Within r²SCAN+rVV10, the etch step H2O2(g) → H2O (near the surface, with no covalent bond to it) + O (on the site's own Si and its neighbour H), with the surface's Si-H parted (the first reaction of H2O2 near the Si-Si back bond of (*Si)(*SiH)2SiH) on Si(110), with one H on each top Si atom (1.25 nm² cell) is found to have a TS bond distance of the O–O bond cleaved in the reaction of 1.82 Å and a lower-bound value of the transition structure's imaginary frequency of 561 cm⁻¹.